Simulation summary

r2SCAN gives high quartz (SiO<sub>2</sub>) (remark: doubtful: it includes the strain energy of another functional's geometry) an energy relative to the Ima2 phase of -7.66 meV/atom.